Computed values

We ran PET-OMat-S (machine-learned potential) on IrNiSb [#129] and found that its cell volume per atom is 15.8 Å³/atom.
When CoMnO3 [R-3] is calculated with PBEsol, the enthalpy of formation is -1.42 eV atom⁻¹.
When SrCaAl₄O₈ [#6] is calculated with r2SCAN, the density is 4.019 g/cm^3, the mean nearest-neighbour (NN) spacing is 1.958 angstrom, the a-axis length is 5.599 angstrom, the cell parameter along the b axis is 3.796 angstrom, the c-axis lattice parameter is 7.209 angstrom and the β angle of the conventional unit cell is 101.3 degrees.
We ran r2SCAN on wurtzite MgSe [#186] (biaxial ε_∥ = +1.2%, (10-10) plane) (remark: without LO-TO splitting) and found that its maximum zone-center phonon frequency (no LO-TO splitting) is 297 1/cm.
We ran PBEsol on ZrTiSi₂ [#26] and found that its bulk modulus B_0 is 152 GPa.
When CsSnH [#40] ([010]–[100] shear strain: +0.75%) is calculated with PBEsol, the lowest optical phonon frequency at Γ (imaginary shown as negative) is 39.75 1/cm.
When TaV₂CN₂ [#8] is calculated with PET-OMat-S (machine-learned potential), the enthalpy of formation is -0.89 eV atom⁻¹.
When γ-TiAl [P4/mmm] (-2% uniaxial strain along [001]) is calculated with PBEsol (remark: without LO-TO splitting), the maximum zone-center phonon frequency (no LO-TO splitting) is 323 1/cm.
We ran PBEsol+D3(BJ) on SrS₃ [#41] and found that its lowest optical phonon frequency at Γ (imaginary shown as negative) is 55.09 1/cm.
We ran MACE-MPA-0 (machine-learned potential) on Zr4AuSnC2 [P-6m2] and found that its cell volume per atom is 17.6 Å³/atom.
When CdZrPbO5 [P-1] is calculated with SevenNet-0 (machine-learned potential), the bulk modulus B_0 is 123 GPa.
We ran vdW-DF3-opt1 on H₅NF₂ [#44] (remark: without LO-TO splitting) and found that its maximum zone-center phonon frequency (no LO-TO splitting) is 3324 1/cm.
When SrInGe [#12] is calculated with PBEsol, the room-temperature resistivity is 40.6 micro-ohm cm.
We ran HSE06 on VAu₃ [#123] (remark: not the ground state; doubtful) and found that its density of electronic states g(E) within roughly 0.2 eV on either side of the Fermi level is 0.626 states/eV per atom, its mean Fermi speed is 5.098 10⁵ m/s, its Voigt–Reuss–Hill shear modulus is 42.31 GPa, its Young's modulus (Voigt–Reuss–Hill average) is 116.8 GPa, its C11 is 228.8 GPa and its C12 is 120.7 GPa.
We ran r2SCAN+rVV10 on Sn3WSSe7 [Pm] and found that its enthalpy of formation is -0.34 eV atom⁻¹.
We ran PBEsol on WRu2Pt [P4/mmm] (remark: without LO-TO splitting) and found that its maximum zone-center phonon frequency (no LO-TO splitting) is 211 1/cm.
When CsHgBrICl [#11] is calculated with r2SCAN, the mean shortest distance from I to any other atom is 2.757 angstrom and the mean shortest distance from Cl to any other atom is 2.490 angstrom.
We ran HSE06 on CoAl₄ [#87] and found that its calculated E_g is 0.00 eV.
When Na2SrSiO4 [I-42m] is calculated with PBEsol, the Debye temperature (elastic) is 366.4 K.
We ran PBEsol+DMFT on Mn₃Pb [#194] and found that its largest long-lived d-shell local moment in the paramagnetic state is 2.158 Bohr magnetons and its instantaneous d-shell moment (maximum over sites) is 2.773 Bohr magnetons.
We ran PBEsol on MgZn₄SSe₄ [#119] (with the lattice vectors of CdZn₄SSe₄) and found that its calculated E_g is 1.50 eV.
When InAlBP₃ [#8] is calculated with PET-MAD-S 1.6 (machine-learned potential), the Debye temperature (elastic) is 490.9 K.
We ran PET-MAD-S 1.6 (machine-learned potential) on Mg4LaY [F-43m] and found that its cell volume per atom is 27.1 Å³/atom.
When Mn₂Co [#164] is calculated with r2SCAN (remark: doubtful), the lowest optical phonon frequency at Γ (imaginary shown as negative) is 157.9 1/cm.